Relaxed structures from a DFT study of P substituting for Ti at the coincidence interface of C54 TiSi2(001) with Ta-terminated WC-type TaN(0001)

They can include metastable forms and reference structures, such as a clean host or a free molecule. Learned potentials proposed many of the starting structures, and made any amorphous part.

A periodic cell (N57PSi84Ta76Ti41), relaxed in r2SCAN with the first 59 atoms held:
259
Lattice="11.873 4.1324 0 2.3153 12.3972 0 0.4343 0.3208 24.1686" pbc="T T T"
Si 9.677 5.184 0.043
Si 1.862 6.778 0.019
Si 11.534 9.243 0.044
Si 6.886 9.517 0.03
Si 9.254 13.651 0
Si 4.654 2.365 0.056
Si 4.646 5.151 0.074
Si 6.914 6.719 0.055
Si 11.966 6.687 0.053
Ti 7.105 4.066 0.214
Ti 4.449 7.797 0.209
Si 2.211 9.549 0.192
Ti 6.93 12.13 0.25
Si 11.642 14.684 0.176
Ti 2.358 3.856 0.275
Ti 9.185 8.05 0.252
Ti 11.47 12.011 0.262
Ti 2.332 12.211 0.251
Si 2.337 1.17 0.476
Si 9.191 10.695 0.472
N 4.454 2.196 20.539
N 1.575 2.393 20.547
N 8.96 4.377 20.502
N 6.085 4.59 20.497
N 3.201 4.788 20.518
N 10.556 6.762 20.51
N 7.686 6.989 20.485
N 4.837 7.207 20.481
N 1.982 7.398 20.511
N 12.201 9.172 20.499
N 9.325 9.377 20.541
N 6.466 9.595 20.469
N 3.54 9.807 20.475
N 8.063 11.978 20.526
N 5.159 12.203 20.525
N 12.563 14.166 20.527
N 9.671 14.342 20.477
N 14.159 16.542 20.509
N 10.945 11.767 20.552
Ta 7.452 3.585 21.884
Ta 4.952 8.907 21.865
Ta 6.556 11.261 21.943
Ta 8.157 13.649 21.947
Ta 4.6 3.892 22.011
Ta 1.677 4.059 21.974
Ta 11.893 5.793 21.985
Ta 8.993 6.063 21.969
Ta 6.201 6.26 21.992
Ta 3.402 6.442 21.974
Ta 10.73 8.451 21.969
Ta 7.803 8.623 21.984
Ta 2.095 9.028 22.011
Ta 12.369 10.837 21.98
Ta 3.634 11.432 21.972
Ta 11.091 13.462 21.982
Ta 12.641 15.888 22.016
Ta 2.965 1.464 22.104
Ta 9.436 11.041 22.095
Si 5.025 10.939 24.163
Ti 3.375 5.955 2.217
Ti 8.196 5.964 2.211
Si 8.267 3.219 2.305
Si 10.557 4.548 2.312
Si 0.988 4.592 2.297
Si 5.766 4.559 2.289
Si 10.58 7.341 2.268
Si 5.811 7.365 2.282
Si 3.312 8.696 2.299
Ti 5.74 10.092 2.284
Si 12.874 11.514 2.324
Ti 8.149 14.238 2.309
Ti 1.043 1.866 2.398
Si 3.502 3.198 2.392
Si 8.07 8.739 2.362
Ti 10.528 10.071 2.395
Si 3.439 11.497 2.378
Si 8.118 11.514 2.422
Si 5.782 12.833 2.431
Si 10.446 12.837 2.407
Ti 12.885 14.229 2.371
Si 8.138 4.598 4.434
Ti 5.794 5.967 4.438
Ti 10.559 5.974 4.439
Si 3.441 7.339 4.427
Si 8.216 7.344 4.424
Si 5.729 8.69 4.422
Si 1.033 0.454 4.48
Ti 3.439 1.853 4.533
Si 1.093 3.271 4.51
Si 5.856 3.255 4.473
Si 3.373 4.599 4.473
Si 10.501 8.674 4.493
Ti 3.384 10.082 4.457
Ti 8.142 10.097 4.498
Ti 12.907 10.1 4.471
Si 5.787 11.459 4.475
Si 10.547 11.492 4.499
Si 12.862 12.848 4.483
Si 8.109 12.883 4.505
Ti 10.509 14.265 4.493
Si 12.904 15.63 4.479
Ti 6.975 8.051 6.548
Si 4.626 9.414 6.549
Si 6.963 2.57 6.624
Ti 4.623 3.948 6.632
Ti 9.377 3.935 6.604
Si 7.017 5.317 6.609
Si 11.79 5.352 6.573
Si 4.549 6.649 6.586
Si 9.319 6.636 6.573
Ti 2.227 8.034 6.585
Ti 11.737 8.069 6.649
Si 9.4 9.456 6.593
Si 2.192 10.808 6.574
Si 6.946 10.839 6.589
Si 11.713 10.794 6.618
Ti 4.595 12.208 6.568
Ti 9.347 12.213 6.61
Si 7.006 13.594 6.636
Si 11.748 13.569 6.601
Si 2.213 2.585 6.665
Si 2.283 5.341 6.683
Si 7.006 9.471 8.64
Si 4.64 10.778 8.618
Si 2.335 1.163 8.692
Si 6.924 6.718 8.688
Ti 9.396 8.036 8.681
Ti 4.62 8.1 8.743
Si 2.262 9.458 8.679
Si 9.303 10.802 8.705
Ti 11.763 12.186 8.743
Si 9.415 13.607 8.745
Si 11.693 14.932 8.744
Ti 14.055 16.363 8.667
Si 4.619 2.535 8.777
Ti 6.984 3.956 8.84
Si 9.403 5.305 8.787
Si 4.616 5.452 8.784
Si 2.28 6.719 8.836
Si 11.699 6.655 8.783
Si 11.8 9.49 8.783
Ti 6.988 12.197 8.781
Ti 2.238 3.957 8.95
Si 8.098 8.707 10.611
Si 3.496 11.49 10.561
Ti 1.182 1.738 10.822
Ti 8.005 6.047 10.813
Ti 5.816 10.1 10.808
Ti 10.444 10.079 10.841
Si 10.405 12.769 10.827
Ti 13.035 14.376 10.806
Ti 8.27 14.435 10.858
Si 3.504 2.837 10.986
Si 8.468 3.21 11.005
Si 10.77 4.657 11.033
Si 10.273 7.208 11.045
Si 3.438 8.891 11.016
Si 5.882 4.636 11.072
Si 5.782 7.535 11.062
Si 12.413 8.461 11.054
Si 8.102 11.644 11.09
Si 12.745 11.833 11.064
Si 5.745 12.628 11.055
P 2.931 5.081 11.222
Ta 7.801 8.63 13.149
Ta 3.658 11.438 13.119
Ta 4.584 3.836 13.222
Ta 3.326 6.456 13.226
Ta 2.012 9.016 13.243
Ta 11.028 13.468 13.209
Ta 2.971 1.469 13.266
Ta 7.39 3.647 13.291
Ta 1.734 4.013 13.31
Ta 11.933 5.793 13.286
Ta 9.121 6.048 13.273
Ta 6.209 6.214 13.253
Ta 10.735 8.432 13.298
Ta 4.929 8.834 13.271
Ta 12.309 10.738 13.287
Ta 9.45 11.039 13.278
Ta 6.538 11.248 13.301
Ta 12.589 15.791 13.255
Ta 8.158 13.574 13.359
N 4.466 2.181 14.748
N 8.942 4.358 14.735
N 6.063 4.576 14.739
N 3.21 4.799 14.734
N 7.705 6.971 14.697
N 4.819 7.17 14.722
N 1.943 7.378 14.725
N 9.317 9.36 14.71
N 6.435 9.569 14.703
N 3.538 9.794 14.69
N 10.945 11.755 14.717
N 5.149 12.185 14.711
N 12.54 14.133 14.716
N 9.66 14.359 14.74
N 14.147 16.518 14.691
N 1.579 2.371 14.755
N 10.575 6.762 14.763
N 12.218 9.11 14.767
N 8.051 11.937 14.772
Ta 7.818 8.635 16.145
Ta 4.933 8.851 16.148
Ta 3.66 11.458 16.138
Ta 2.964 1.45 16.181
Ta 7.463 3.63 16.171
Ta 4.579 3.848 16.174
Ta 1.707 4.058 16.191
Ta 11.955 5.8 16.177
Ta 9.075 6.027 16.168
Ta 6.199 6.246 16.159
Ta 3.322 6.458 16.163
Ta 10.696 8.414 16.186
Ta 2.054 9.065 16.155
Ta 12.318 10.806 16.177
Ta 9.436 11.021 16.18
Ta 6.545 11.239 16.172
Ta 11.048 13.414 16.165
Ta 8.162 13.631 16.19
Ta 12.655 15.807 16.16
N 4.461 2.182 17.634
N 1.585 2.395 17.637
N 8.965 4.358 17.615
N 6.08 4.577 17.616
N 3.205 4.791 17.625
N 10.578 6.751 17.627
N 7.699 6.975 17.61
N 4.82 7.188 17.605
N 1.944 7.404 17.619
N 12.2 9.144 17.632
N 9.316 9.366 17.623
N 6.438 9.58 17.604
N 3.55 9.801 17.599
N 10.935 11.753 17.627
N 8.053 11.966 17.629
N 5.16 12.19 17.618
N 12.548 14.145 17.615
N 9.668 14.358 17.622
N 14.158 16.534 17.614
Ta 4.939 8.862 19.041
Ta 2.963 1.461 19.1
Ta 7.465 3.635 19.058
Ta 4.582 3.851 19.08
Ta 1.703 4.069 19.085
Ta 11.954 5.812 19.081
Ta 9.079 6.032 19.067
Ta 6.199 6.249 19.057
Ta 3.326 6.46 19.068
Ta 10.697 8.428 19.08
Ta 7.822 8.649 19.059
Ta 2.058 9.077 19.067
Ta 12.321 10.817 19.079
Ta 9.441 11.034 19.097
Ta 6.553 11.254 19.067
Ta 3.667 11.47 19.061
Ta 11.054 13.419 19.075
Ta 8.166 13.638 19.076
Ta 12.661 15.815 19.072

A periodic cell (N57PSi84Ta76Ti41), relaxed in r2SCAN with the first 59 atoms held:
259
Lattice="11.873 4.1324 0 2.3153 12.3972 0 0.4343 0.3208 24.1686" pbc="T T T"
Si 9.677 5.184 0.043
Si 1.862 6.778 0.019
Si 11.534 9.243 0.044
Si 6.886 9.517 0.03
Si 9.254 13.651 0
Si 4.654 2.365 0.056
Si 4.646 5.151 0.074
Si 6.914 6.719 0.055
Si 11.966 6.687 0.053
Ti 7.105 4.066 0.214
Ti 4.449 7.797 0.209
Si 2.211 9.549 0.192
Ti 6.93 12.13 0.25
Si 11.642 14.684 0.176
Ti 2.358 3.856 0.275
Ti 9.185 8.05 0.252
Ti 11.47 12.011 0.262
Ti 2.332 12.211 0.251
Si 2.337 1.17 0.476
Si 9.191 10.695 0.472
N 4.454 2.196 20.539
N 1.575 2.393 20.547
N 8.96 4.377 20.502
N 6.085 4.59 20.497
N 3.201 4.788 20.518
N 10.556 6.762 20.51
N 7.686 6.989 20.485
N 4.837 7.207 20.481
N 1.982 7.398 20.511
N 12.201 9.172 20.499
N 9.325 9.377 20.541
N 6.466 9.595 20.469
N 3.54 9.807 20.475
N 8.063 11.978 20.526
N 5.159 12.203 20.525
N 12.563 14.166 20.527
N 9.671 14.342 20.477
N 14.159 16.542 20.509
N 10.945 11.767 20.552
Ta 7.452 3.585 21.884
Ta 4.952 8.907 21.865
Ta 6.556 11.261 21.943
Ta 8.157 13.649 21.947
Ta 4.6 3.892 22.011
Ta 1.677 4.059 21.974
Ta 11.893 5.793 21.985
Ta 8.993 6.063 21.969
Ta 6.201 6.26 21.992
Ta 3.402 6.442 21.974
Ta 10.73 8.451 21.969
Ta 7.803 8.623 21.984
Ta 2.095 9.028 22.011
Ta 12.369 10.837 21.98
Ta 3.634 11.432 21.972
Ta 11.091 13.462 21.982
Ta 12.641 15.888 22.016
Ta 2.965 1.464 22.104
Ta 9.436 11.041 22.095
Si 5.025 10.939 24.163
Ti 3.34 5.895 2.216
Ti 8.164 5.899 2.21
Si 8.227 3.158 2.311
Si 0.955 4.527 2.296
Si 5.726 4.492 2.291
Si 10.519 4.479 2.31
Si 5.775 7.293 2.29
Si 10.547 7.274 2.268
Si 3.271 8.633 2.298
Ti 5.701 10.023 2.284
Si 12.84 11.448 2.326
Ti 8.109 14.173 2.313
Ti 1.007 1.795 2.397
Si 3.468 3.13 2.387
Si 8.033 8.669 2.357
Ti 10.49 10.002 2.393
Si 3.4 11.425 2.386
Si 8.076 11.444 2.424
Si 5.741 12.76 2.424
Si 10.413 12.771 2.406
Ti 12.843 14.164 2.376
Si 8.084 4.511 4.439
Ti 10.508 5.888 4.438
Si 3.381 7.253 4.43
Si 8.155 7.255 4.418
Si 5.664 8.609 4.421
Ti 3.382 1.767 4.52
Si 1.039 3.184 4.506
Si 5.809 3.17 4.496
Si 3.326 4.515 4.458
Ti 5.735 5.88 4.456
Si 10.445 8.595 4.486
Ti 3.322 9.998 4.468
Ti 8.081 10.01 4.491
Ti 12.845 10.021 4.473
Si 5.721 11.379 4.474
Si 10.476 11.409 4.498
Si 3.288 12.762 4.484
Si 8.045 12.796 4.507
Si 12.795 12.766 4.486
Ti 10.446 14.188 4.494
Si 12.848 15.554 4.488
Ti 6.891 7.913 6.533
Si 2.133 2.429 6.648
Ti 4.533 3.779 6.641
Ti 9.294 3.803 6.625
Si 2.193 5.161 6.62
Si 6.945 5.156 6.629
Si 11.713 5.226 6.589
Si 4.476 6.52 6.593
Si 9.241 6.508 6.558
Ti 2.139 7.908 6.59
Ti 11.652 7.933 6.629
Si 4.541 9.274 6.56
Si 9.301 9.313 6.588
Si 2.094 10.668 6.583
Si 6.859 10.705 6.574
Si 11.608 10.683 6.607
Ti 4.511 12.07 6.578
Ti 9.259 12.085 6.611
Si 6.931 13.472 6.638
Si 11.644 13.46 6.613
Si 9.188 14.797 6.687
Si 6.842 9.329 8.612
Si 4.486 10.626 8.633
Si 2.24 1.017 8.704
Si 2.068 6.522 8.738
Si 6.824 6.567 8.662
Ti 9.296 7.886 8.672
Si 2.168 9.316 8.694
Si 9.203 10.662 8.701
Ti 11.589 12.078 8.741
Ti 13.965 16.215 8.683
Si 4.565 2.292 8.836
Si 4.567 5.196 8.762
Si 9.342 5.203 8.777
Si 11.639 6.552 8.795
Ti 4.487 7.919 8.766
Si 11.642 9.337 8.757
Ti 6.856 12.02 8.759
Si 9.199 13.415 8.849
Si 11.555 14.783 8.768
Ti 2.184 3.786 8.861
Ti 6.943 3.783 8.943
Si 7.973 8.646 10.558
Si 3.424 11.417 10.599
Ti 1.166 1.735 10.812
Ti 7.973 6.049 10.813
Ti 10.276 9.858 10.823
Ti 5.687 10.022 10.812
Si 12.931 11.474 10.82
Ti 12.89 14.176 10.832
Ti 3.22 5.652 10.854
Si 3.385 3.023 11.049
Si 8.66 3.481 11.033
Si 5.687 4.866 10.994
Si 10.358 7.139 11.036
Si 12.552 8.751 11.048
Si 8.039 11.276 11.028
Si 10.899 4.564 11.07
Si 5.7 7.49 11.057
Si 3.366 8.463 11.08
Si 10.597 12.425 11.051
Si 5.662 12.599 11.056
P 6.327 2.619 11.185
Ta 7.834 8.687 13.122
Ta 3.672 11.5 13.14
Ta 4.587 3.893 13.231
Ta 12.352 10.79 13.222
Ta 9.484 11.11 13.243
Ta 8.174 13.68 13.212
Ta 2.961 1.512 13.256
Ta 7.418 3.691 13.298
Ta 1.782 4.06 13.289
Ta 11.931 5.81 13.283
Ta 9.121 6.059 13.262
Ta 6.2 6.257 13.269
Ta 10.755 8.448 13.265
Ta 4.949 8.88 13.292
Ta 2.043 9.065 13.281
Ta 6.557 11.3 13.274
Ta 11.073 13.487 13.288
Ta 12.616 15.795 13.297
Ta 3.34 6.532 13.354
N 4.482 2.209 14.715
N 1.586 2.411 14.744
N 8.96 4.379 14.745
N 3.233 4.823 14.745
N 10.587 6.792 14.748
N 7.721 7.006 14.688
N 12.24 9.154 14.733
N 9.335 9.396 14.678
N 6.456 9.615 14.695
N 3.556 9.83 14.715
N 10.96 11.785 14.725
N 8.068 12.005 14.718
N 5.164 12.218 14.704
N 9.653 14.389 14.731
N 14.16 16.548 14.717
N 6.08 4.616 14.753
N 4.856 7.219 14.761
N 1.936 7.423 14.76
N 12.563 14.162 14.762
Ta 7.835 8.666 16.132
Ta 3.675 11.487 16.148
Ta 2.975 1.476 16.171
Ta 7.469 3.654 16.175
Ta 4.592 3.868 16.174
Ta 1.716 4.082 16.179
Ta 11.966 5.828 16.175
Ta 9.088 6.055 16.165
Ta 6.218 6.275 16.17
Ta 3.335 6.482 16.187
Ta 10.708 8.444 16.166
Ta 4.952 8.884 16.161
Ta 2.065 9.092 16.178
Ta 12.324 10.83 16.172
Ta 9.444 11.05 16.16
Ta 6.563 11.271 16.154
Ta 11.052 13.438 16.179
Ta 8.171 13.658 16.162
Ta 12.666 15.835 16.18
N 4.47 2.197 17.626
N 1.593 2.413 17.632
N 8.97 4.378 17.619
N 6.088 4.593 17.62
N 3.211 4.806 17.63
N 10.585 6.773 17.621
N 7.711 6.997 17.61
N 4.832 7.208 17.615
N 1.947 7.42 17.628
N 12.205 9.161 17.624
N 9.325 9.386 17.612
N 6.452 9.603 17.601
N 3.561 9.821 17.61
N 10.939 11.767 17.625
N 8.062 11.988 17.615
N 5.173 12.21 17.616
N 12.555 14.162 17.628
N 9.669 14.374 17.619
N 14.167 16.555 17.62
Ta 4.946 8.873 19.046
Ta 2.967 1.47 19.096
Ta 7.468 3.643 19.059
Ta 4.586 3.858 19.079
Ta 1.706 4.078 19.083
Ta 11.958 5.823 19.08
Ta 9.084 6.043 19.066
Ta 6.205 6.258 19.06
Ta 3.33 6.469 19.074
Ta 10.701 8.438 19.074
Ta 7.829 8.661 19.056
Ta 2.062 9.086 19.075
Ta 12.323 10.824 19.079
Ta 9.444 11.043 19.09
Ta 6.56 11.265 19.061
Ta 3.673 11.482 19.064
Ta 11.055 13.427 19.077
Ta 8.169 13.646 19.069
Ta 12.664 15.825 19.077

A periodic cell (N57PSi84Ta76Ti41), relaxed in r2SCAN with the first 59 atoms held:
259
Lattice="11.873 4.1324 0 2.3153 12.3972 0 0.4343 0.3208 24.1686" pbc="T T T"
Si 9.677 5.184 0.043
Si 1.862 6.778 0.019
Si 11.534 9.243 0.044
Si 6.886 9.517 0.03
Si 9.254 13.651 0
Si 4.654 2.365 0.056
Si 4.646 5.151 0.074
Si 6.914 6.719 0.055
Si 11.966 6.687 0.053
Ti 7.105 4.066 0.214
Ti 4.449 7.797 0.209
Si 2.211 9.549 0.192
Ti 6.93 12.13 0.25
Si 11.642 14.684 0.176
Ti 2.358 3.856 0.275
Ti 9.185 8.05 0.252
Ti 11.47 12.011 0.262
Ti 2.332 12.211 0.251
Si 2.337 1.17 0.476
Si 9.191 10.695 0.472
N 4.454 2.196 20.539
N 1.575 2.393 20.547
N 8.96 4.377 20.502
N 6.085 4.59 20.497
N 3.201 4.788 20.518
N 10.556 6.762 20.51
N 7.686 6.989 20.485
N 4.837 7.207 20.481
N 1.982 7.398 20.511
N 12.201 9.172 20.499
N 9.325 9.377 20.541
N 6.466 9.595 20.469
N 3.54 9.807 20.475
N 8.063 11.978 20.526
N 5.159 12.203 20.525
N 12.563 14.166 20.527
N 9.671 14.342 20.477
N 14.159 16.542 20.509
N 10.945 11.767 20.552
Ta 7.452 3.585 21.884
Ta 4.952 8.907 21.865
Ta 6.556 11.261 21.943
Ta 8.157 13.649 21.947
Ta 4.6 3.892 22.011
Ta 1.677 4.059 21.974
Ta 11.893 5.793 21.985
Ta 8.993 6.063 21.969
Ta 6.201 6.26 21.992
Ta 3.402 6.442 21.974
Ta 10.73 8.451 21.969
Ta 7.803 8.623 21.984
Ta 2.095 9.028 22.011
Ta 12.369 10.837 21.98
Ta 3.634 11.432 21.972
Ta 11.091 13.462 21.982
Ta 12.641 15.888 22.016
Ta 2.965 1.464 22.104
Ta 9.436 11.041 22.095
Si 5.025 10.939 24.163
Ti 3.374 5.948 2.22
Ti 8.198 5.959 2.211
Si 8.269 3.214 2.296
Si 10.56 4.543 2.316
Si 0.987 4.579 2.296
Si 5.766 4.553 2.289
Si 10.586 7.329 2.27
Si 5.812 7.354 2.285
Si 3.312 8.688 2.301
Ti 5.74 10.081 2.286
Si 12.873 11.504 2.319
Ti 8.151 14.229 2.308
Ti 1.044 1.857 2.397
Si 3.503 3.187 2.387
Si 8.071 8.726 2.366
Ti 10.528 10.056 2.392
Si 3.437 11.487 2.379
Si 8.115 11.501 2.421
Si 5.78 12.824 2.429
Si 10.451 12.824 2.402
Ti 12.884 14.222 2.368
Si 8.155 4.586 4.426
Ti 5.798 5.954 4.444
Si 3.455 7.33 4.43
Si 8.223 7.331 4.437
Si 5.739 8.674 4.429
Si 1.042 0.442 4.484
Ti 3.447 1.837 4.531
Si 5.865 3.242 4.468
Si 1.096 3.258 4.51
Si 3.388 4.586 4.461
Ti 10.565 5.966 4.453
Si 10.504 8.661 4.502
Ti 3.4 10.069 4.462
Ti 8.153 10.079 4.496
Ti 12.919 10.089 4.461
Si 5.794 11.45 4.475
Si 10.553 11.479 4.487
Si 12.876 12.834 4.475
Si 8.113 12.867 4.504
Ti 10.514 14.257 4.473
Si 12.915 15.618 4.472
Si 6.98 2.544 6.626
Ti 4.629 3.906 6.619
Ti 9.4 3.927 6.597
Si 2.276 5.28 6.64
Si 7.05 5.273 6.582
Si 11.801 5.349 6.583
Si 4.558 6.621 6.597
Si 9.337 6.64 6.622
Ti 2.229 8.008 6.588
Ti 6.993 8.04 6.562
Si 4.651 9.389 6.557
Si 9.405 9.44 6.623
Si 2.211 10.796 6.567
Si 6.968 10.836 6.583
Si 11.702 10.773 6.584
Ti 4.609 12.186 6.575
Ti 9.36 12.196 6.595
Si 7.026 13.583 6.642
Si 11.744 13.572 6.561
Si 2.211 2.548 6.653
Ti 11.734 8.059 6.662
Si 6.939 6.62 8.637
Si 7.077 9.524 8.639
Si 4.662 10.75 8.618
Si 2.37 1.142 8.719
Si 2.302 9.446 8.66
Si 9.44 10.809 8.728
Ti 11.797 12.214 8.661
Si 9.442 13.572 8.74
Si 11.735 14.909 8.729
Ti 14.093 16.334 8.664
Si 4.626 2.513 8.802
Ti 7.049 3.912 8.838
Si 4.674 5.308 8.76
Si 9.441 5.279 8.777
Si 2.174 6.651 8.774
Si 11.712 6.707 8.827
Ti 4.625 8.032 8.768
Ti 9.359 8.064 8.815
Si 11.687 9.518 8.798
Ti 7.043 12.172 8.79
Ti 2.218 3.912 8.879
Si 7.634 8.373 10.586
Si 3.513 11.437 10.559
Ti 1.191 1.782 10.812
Ti 3.343 5.729 10.844
Ti 8.018 5.932 10.804
Ti 5.767 10.051 10.827
Si 10.569 12.656 10.802
Ti 13.055 14.298 10.799
Si 13.038 11.696 10.92
Ti 8.356 14.441 10.861
Si 3.485 3.072 11.001
Si 8.526 3.105 11.022
Si 10.929 4.488 11.049
Si 5.748 4.645 11.021
Si 12.614 9.205 11.007
Si 5.683 12.666 11.035
Si 10.461 6.912 11.088
Si 5.478 7.376 11.107
Si 3.425 8.746 11.054
Si 7.99 11.817 11.117
P 9.565 9.324 11.324
Ta 3.647 11.471 13.123
Ta 2.968 1.51 13.247
Ta 4.577 3.856 13.249
Ta 1.748 4.06 13.229
Ta 7.787 8.613 13.17
Ta 9.46 11.03 13.204
Ta 11.004 13.454 13.199
Ta 7.373 3.648 13.267
Ta 11.924 5.793 13.278
Ta 9.084 6.023 13.296
Ta 6.176 6.209 13.267
Ta 10.743 8.4 13.275
Ta 4.92 8.871 13.31
Ta 2.002 9.029 13.265
Ta 12.348 10.789 13.253
Ta 6.515 11.246 13.302
Ta 12.582 15.776 13.265
Ta 3.331 6.501 13.37
Ta 8.131 13.572 13.351
N 4.46 2.188 14.75
N 1.575 2.397 14.723
N 8.932 4.352 14.736
N 3.198 4.799 14.744
N 7.697 6.966 14.713
N 12.23 9.134 14.732
N 9.315 9.356 14.681
N 6.436 9.578 14.725
N 3.53 9.809 14.71
N 10.934 11.757 14.704
N 5.142 12.195 14.704
N 12.53 14.137 14.721
N 9.648 14.36 14.726
N 14.14 16.525 14.7
N 6.06 4.58 14.751
N 10.575 6.765 14.751
N 4.835 7.193 14.768
N 1.909 7.403 14.76
N 8.059 11.934 14.752
Ta 7.819 8.64 16.148
Ta 3.657 11.469 16.143
Ta 2.959 1.458 16.172
Ta 7.457 3.631 16.168
Ta 4.574 3.849 16.181
Ta 1.701 4.065 16.172
Ta 11.955 5.809 16.171
Ta 9.075 6.03 16.171
Ta 6.199 6.251 16.176
Ta 3.315 6.463 16.189
Ta 10.699 8.421 16.169
Ta 4.932 8.862 16.17
Ta 2.045 9.077 16.17
Ta 12.306 10.813 16.173
Ta 9.433 11.024 16.16
Ta 6.547 11.247 16.168
Ta 11.038 13.416 16.16
Ta 8.161 13.633 16.185
Ta 12.649 15.814 16.164
N 4.457 2.184 17.632
N 1.583 2.401 17.63
N 8.961 4.361 17.615
N 6.078 4.577 17.62
N 3.198 4.793 17.629
N 10.577 6.757 17.622
N 7.7 6.978 17.615
N 4.819 7.193 17.619
N 1.935 7.409 17.626
N 12.196 9.146 17.624
N 9.317 9.369 17.615
N 6.44 9.587 17.609
N 3.546 9.809 17.607
N 10.928 11.755 17.622
N 8.054 11.968 17.624
N 5.16 12.197 17.617
N 12.542 14.149 17.619
N 9.664 14.36 17.62
N 14.155 16.541 17.613
Ta 4.939 8.866 19.048
Ta 2.961 1.463 19.097
Ta 7.464 3.635 19.058
Ta 4.58 3.852 19.082
Ta 1.7 4.071 19.082
Ta 11.953 5.815 19.078
Ta 9.079 6.035 19.068
Ta 6.199 6.25 19.063
Ta 3.323 6.462 19.075
Ta 10.696 8.43 19.075
Ta 7.823 8.652 19.06
Ta 2.055 9.08 19.072
Ta 12.317 10.818 19.078
Ta 9.44 11.035 19.092
Ta 6.553 11.257 19.066
Ta 3.666 11.475 19.062
Ta 11.051 13.42 19.073
Ta 8.165 13.638 19.074
Ta 12.659 15.817 19.073
